Calculated properties

With LDA+U, we obtain for the PuCl3(0001) surface [P63/m, no. 176] (4.2 Å slab) a surface energy of 0.22 J/m2.
With r2SCAN+D3(BJ)-ATM, we obtain for the VRb2F2Cl4(110) surface [C2/m, no. 12] (22.4 Å slab) an electron affinity of 5.22 eV.
Calculations on SnAu2Sb2 [R-3m, no. 166] with PBEsol yield a computed band gap of 0.00 eV.
With r2SCAN+D3(BJ), we obtain for beta-Cu3Ti a density of states within about 0.2 eV of the Fermi level of 0.605 states/eV per atom.
With HSE06, we obtain for In4AgSbSe8 [R3m, no. 160] a density of states within about 0.4 eV of the Fermi level of 0.110 states/eV per atom.
With HSE06, we obtain for PbScIO6 [P312, no. 149] a computed band gap of 3.32 eV.
Calculations on ZnMgLi2N2 [R3m, no. 160] with PBEsol yield a computed widest gap near the Fermi level of 1.411 eV and a computed gap between filled and empty levels of 1.411 eV.
With optB86b-vdW, we obtain for a (100) film of MoB (about 8 Å thick, with W for the outermost Mo) a work function of 4.95 eV.